DFT results

Ti10Si3As3 in P-62m
functional: DFT (r2SCAN)
shear modulus: 73.7 GPa
Young's modulus: 188 GPa
Poisson ratio: 0.28
density: 5.26 g/cm³
hydrostatic bulk modulus: 142 GPa
universal anisotropy index: 0.40